Q: What does r²SCAN give for a (10-10)-oriented surface of Ti3Mo3Ge2Si [P-62m] (12.0 Å film)?
A: The surface energy is 2.17 J/m².

Q: What does HSE give for an Y substitutional on Ba (site 2 of 2) in 9R-barium ruthenate (1 in 6) (remark: doubtful: the cell isn't fully relaxed)?
A: The density of states within about 0.4 eV of the Fermi level is 0.219 states/eV per atom.

Q: What does r²SCAN give for a Mn substitutional on Fe in FeAl2 [Fddd] (1 in 16) (remark: doubtful: the moment doesn't fit the electron count, so bands are partly filled on this k-mesh)?
A: The calculated widest gap near the Fermi level is 0.238 eV and the calculated gap between filled and empty levels is 0.000 eV.

Q: What does HSE give for a neutral interstitial N atom in Ag5Cu4 [P-3m1] (36-atom cell)?
A: The density of states within about 0.4 eV of the Fermi level is 0.215 states/eV per atom.

Q: What does r2SCAN+D3(BJ) give for Te substituting for As (next to 1 Al and 3 In) in In2AlAs2Sb [Cm] (1 in 12)?
A: The calculated widest gap near the Fermi level is 0.467 eV and the calculated gap between filled and empty levels is 0.000 eV.

Task: estimate the HSE12s result for a neutral interstitial C atom in PtZn7 [Fm-3m] (32-atom cell).
Answer: density of states within about 0.4 eV of the Fermi level 0.234 states/eV per atom

Q: What does HSE give for a (10-10)-oriented surface of Pd5Sn [R32] (8.3 Å film)?
A: The calculated band gap is 0.00 eV.

Q: What does GGA-PBEsol give for a (110)-oriented surface of MgHfIr2 [Fm-3m] (6.7 Å film)?
A: The work function is 4.49 eV.

Task: estimate the r²SCAN result for a F substitutional on C in Mo2GaC [R3m] (1 in 7).
Answer: lattice constant a 3.050 Å, lattice constant c 19.84 Å, mean distance from the doped site to its 6 nearest neighbours 2.293 Å and change in volume per atom 1.350 %

Task: estimate the BEEF-vdW result for neutral Fe on the Pd site in FeCo2PdNi4 [P-4m2] (32-atom cell, from the pure elements) (remark: doubtful: it includes the strain energy of another functional's geometry).
Answer: formation energy -0.31 eV

Q: What does DFT-LDA give for a neutral Al vacancy (next to 6 Al, 2 Co and 6 Ru) in RuCoAl2 [Pmm2] (24-atom cell, from the pure elements) (remark: doubtful: it includes the strain energy of another functional's geometry)?
A: The formation energy is 4.65 eV.

Task: estimate the r2SCAN+SOC result for a Pd substitutional on Rh in MgScRhZn [F-43m] (1 in 8).
Answer: substitution energy -0.22 eV

Task: estimate the HISS result for NaMg2AlS4 [I-42m] (remark: doubtful).
Answer: hole mass (harmonic mean over directions) 1.793 m_e

Task: estimate the PET-OMat-S (machine-learned potential) result for the neutral Ni vacancy in MgNiIn5 [P4/mmm] (28-atom cell, from the pure elements).
Answer: formation energy 0.40 eV

Q: What does r2SCAN+rVV10 give for the neutral Rb vacancy in RbLiCrO4 [P31c] (42-atom cell)?
A: The net spin moment of the cell is 1 μB and the largest spin moment on one atom is 0.081 μB.

Q: What does HSE give for calcium pyroniobate (Ca2Nb2O7) [C2/m]?
A: The shortest distance between two atoms is 1.820 Å.

Q: What does HSE give for a Cl substitutional on Br in Cs2HfBrI5 [I4mm] (1 in 4) (remark: doubtful: it includes the strain energy of another functional's geometry)?
A: The substitution energy is -0.41 eV.

Task: estimate the r²SCAN result for a neutral Ni vacancy (next to 2 Fe and 10 Ni) in FeNi7 [I4/mmm] (32-atom cell).
Answer: density of states within about 0.4 eV of the Fermi level 0.860 states/eV per atom, spin polarisation near the Fermi level -67.75 %, net spin moment of the cell 31.61 μB and largest spin moment on one atom 3.204 μB

Task: estimate the PET-MAD-S 1.6 (machine-learned potential) result for magnesium sesquicarbide (Mg2C3) [C2/m].
Answer: volume 10.9 Å³ per atom

Task: estimate the r²SCAN result for a S substitutional on O in SrB2MnO6 [R-3] (1 in 24).
Answer: lattice constant a 4.821 Å, lattice constant c 16.61 Å, mean distance from the doped site to its nearest neighbour 1.821 Å and change in volume per atom 3.326 %

Task: estimate the HSE result for a neutral Si interstitial in La3Pt2Si4 [C2/m] (27-atom cell).
Answer: density of states within about 0.4 eV of the Fermi level 0.415 states/eV per atom

Q: What does HSE give for a Ru substitutional on Ti in LiNbO3-type magnesium titanate (1 in 8)?
A: The calculated gap between filled and empty levels is 1.999 eV and the net spin moment of the cell is 2 μB.

Task: estimate the DFT-LDA result for a neutral C interstitial in Ti4ZnN2 [Cmcm] (42-atom cell, from the pure elements) (remark: doubtful: it includes the strain energy of another functional's geometry).
Answer: formation energy 0.92 eV

Task: estimate the WC result for Y2TaNbN4O2 [Pm] (remark: doubtful: it includes the strain energy of another functional's geometry).
Answer: energy of mixing from YNbN2O and YTaN2O in the Pmc21 structure 0.463 meV/atom